* monoclinic B2La5N6 in C2/m, no. 12, (1 1 1) slab: r²SCAN surface energy γ 1.0 J m⁻²
* monoclinic CaF10Ti2 in C2/m, no. 12, (1 0 -2) slab: r²SCAN surface energy γ 0.2 J m⁻²
* orthorhombic AlFe2Tm in Pmma, no. 51, (0 0 1) slab: r²SCAN surface energy γ 1.2 J m⁻²
* tetragonal CuMnNiO4 in P4322, no. 95, (0 0 1) slab: r2SCAN+U (remark: may be polar) surface energy γ 1.2 J m⁻²
* monoclinic Te3Ti in P21/m, no. 11, (1 0 1) slab: rev-vdW-DF2 surface energy γ 0.3 J m⁻²
* LaOsGe3 in I4mm, (101) surface: r²SCAN surface energy γ 1.3 J m⁻²
* rhombohedral Br3LiSn in R3c, no. 161, (21-31) slab: r2SCAN+rVV10 surface energy γ 0.2 J m⁻²
* LaPd5 in P6/mmm, (20-21) surface: r²SCAN surface energy γ 1.4 J m⁻²
* orthorhombic Ho2Rh3Si5 in Ibam, no. 72, (2 1 1) slab: r²SCAN surface energy γ 1.6 J m⁻²
* hexagonal Mn3N in P6322, no. 182, (11-22) slab: r²SCAN surface energy γ 1.6 J m⁻²
* KScSe4 in P4/nbm, (001) surface: r2SCAN+rVV10 surface energy γ 0.5 J m⁻²
* tetragonal La16RhSi11 in P-4, no. 81, (1 0 2) slab: r²SCAN surface energy γ 1.0 J m⁻²
* rock-salt YBi in Fm-3m, (100) surface: r2SCAN+rVV10 surface energy γ 0.7 J m⁻²
* SrGaTaO5 in C2/c, (100) surface: r²SCAN surface energy γ 1.1 J m⁻²
* monoclinic ordered Mg0.5Hg0.25Zn0.25Se0.0625S0.9375 in Cm, no. 8, (1 0 -1) slab: r²SCAN surface energy γ 0.5 J m⁻²
* trigonal Al2C2Hf3Ta in P3m1, no. 156, (10-11) slab: LDA surface energy γ 2.5 J m⁻²
* Cd4Se3S in Pmn21, (110) surface: r2SCAN+rVV10 surface energy γ 0.5 J m⁻²
* tetragonal Ca2P3Pd7Zn in I-4m2, no. 119, (1 0 1) slab: r²SCAN surface energy γ 1.3 J m⁻²
* tetragonal BeGeSb2 in I-42d, no. 122, (1 1 2) slab: r2SCAN+rVV10 (remark: may be polar) surface energy γ 0.9 J m⁻²
* hexagonal BFe6Ga2 in P-62m, no. 189, (11-20) slab: r²SCAN surface energy γ 2.0 J m⁻²
* cubic ordered Mg0.5Cd0.5Ag in Fm-3m, no. 225, (3 3 1) slab: r²SCAN (remark: perhaps lowered by a distortion) surface energy γ 1.0 J m⁻²
* BaMo3Te3 in P63/m, (12-30) surface: r2SCAN+rVV10 (remark: perhaps lowered by a distortion) surface energy γ 0.6 J m⁻²
* orthorhombic HfN2Zn in Pna21, no. 33, (1 1 0) slab: r2SCAN+rVV10 (remark: may be polar) surface energy γ 2.0 J m⁻²
* triclinic AgCu7Ga8O16 in P1, no. 1, (-1 1 1) slab: r²SCAN surface energy γ 0.8 J m⁻²
* triclinic C4F12P2 in P-1, no. 2, (1 0 1) slab: r2SCAN+rVV10 surface energy γ 0.1 J m⁻²
* triclinic CrO28P8Zr3 in P1, no. 1, (0 0 1) slab: r²SCAN surface energy γ 0.8 J m⁻²
* tetragonal Bi2CaTl in P4/mmm, no. 123, (2 1 2) slab: r2SCAN+rVV10 surface energy γ 0.5 J m⁻²
* monoclinic AsRuTe in P21/c, no. 14, (1 1 -1) slab: r²SCAN surface energy γ 1.2 J m⁻²
* hexagonal ordered Hf0.25Zr0.75 in P6/mmm, no. 191, (40-41) slab: r²SCAN surface energy γ 1.9 J m⁻²
* monoclinic Si6Ta3V7 in Cm, no. 8, (1 1 -2) slab: r²SCAN surface energy γ 2.6 J m⁻²
* V2C in P-3m1, (01-11) surface: PBEsol surface energy γ 2.8 J m⁻²
* orthorhombic LiNdO6Ti2 in Pmc21, no. 26, (0 0 1) slab: r²SCAN surface energy γ 1.2 J m⁻²